[DD-PBE0 on HSE06 geometries] monoclinic hafnium(IV) oxide in P2_1/c, monoclinic, Lu–Zr complex (Lu_{Hf}–Zr_{Hf}), charge 0, spin 1/2, about C1 symmetry, nucleus: Hf with 7 O at 2.04 to 2.20 Å, 2.11 Å from the atom with the most spin (remark: the isotropic part lacks core polarization): isotropic ¹⁷⁷Hf hyperfine coupling a = -19.4 MHz, axial ¹⁷⁷Hf hyperfine coupling b (A∥ = a + 2b) = -0.73 MHz